| crystal | space group | method | partial DOS of Zr 4d states at EF per eV and Zr atom | partial DOS of Nb 4d states at EF per eV and Nb atom | partial DOS of Ru 4d states at EF per eV and Ru atom |
|---|---|---|---|---|---|
| Zr2NbRu3 | Cmmm | r²SCAN | 0.31 | 0.85 | 0.67 |